With HSE06@PBE, we obtain for a neutral Al-on-In antisite in cadmium indium aluminum oxide CdInAlO₄ in R3m, rhombohedral (28-atom cell) a calculated widest gap near the Fermi level of 2.517 eV and a calculated gap between filled and empty levels of 2.517 eV. With PBE+SOC, we obtain for the (001) surface plane of rock salt PbSe in Fm-3m, cubic (9.2 Å film) (remark: doubtful: it includes the strain energy of another functional's geometry) a surface energy of 0.3 J/m2. Calculations on Fe substituting for Ni in nickel oxide NiO in I4/mmm, tetragonal (under +2.4% of biaxial strain in the (001) plane, 6.25% Fe) with DFT-PBE (remark: not the ground state) yield a lattice constant a of 3.045 Å, a lattice constant c of 4.132 Å, a mean distance from the doped site to its 6 nearest neighbours of 2.122 Å and a change in volume per atom of 0.536 %. With DFT (LDA), we obtain for the (11-20) surface plane of ordered Cd₀.₅Zn₀.₅S in P3m1, trigonal (8.0 Å film) an ionization energy of 6.4 eV. With DFT-HSE06, we obtain for the (11-20) surface plane of 2H-LiNbS₂ (8.3 Å film) an electron affinity of 3.8 eV. With DFT-r2SCAN, we obtain for the (100) surface plane of vanadium rhodium cobalt germanide V₂RhCoGe₂ in Pmn2₁, orthorhombic (3.7 Å film) a density of states within about 0.2 eV of the Fermi level of 1.039 states/eV per atom. Calculations on ordered NbAs₀.₂₅P₀.₇₅ in Cm, monoclinic (under +1% of biaxial strain in the (001) plane ({101} on the underlying tetragonal axes)) with DFT (LDA) yield a lattice constant a of 11.90 Å, a lattice constant b of 3.350 Å and a lattice constant c of 6.643 Å. Calculations on the neutral H interstitial in ordered Sn₂.₂₅Si₀.₇₅O₄ in C222, orthorhombic (28-atom cell, from the pure elements) with DFT-r2SCAN yield a defect formation energy of 1.4 eV.